We ran PET-MAD-S 1.6 (machine-learned potential) on chalcopyrite cadmium germanium arsenide and found that its atomic volume is 25.3 Å3/atom.

When the Ti-Ni-Au compound TiNi$_4$Au (F$\bar{4}$3m) is calculated with DFT-HSE06, the atomic volume is 12.2 Å3/atom.

We ran DFT-r2SCAN on the La-Pd-Sn compound LaPdSn (P6$_3$/mmc) and found that its atomic volume is 25.2 Å3/atom.

When HfSnO4 (Cmmm) (-3% biaxial strain in the (001) plane) is calculated with DFT-r2SCAN, the atomic volume is 11.8 Å3/atom.